{"compound": "ordered Hf1.5Zr0.5Ni3", "space_group": "Cm", "method": "LDA", "remark": "doubtful: it includes the strain energy of another functional's geometry", "mixing enthalpy with respect to Cmce Zr2Ni3 and Cmce Hf2Ni3 [meV per atom]": 0.298}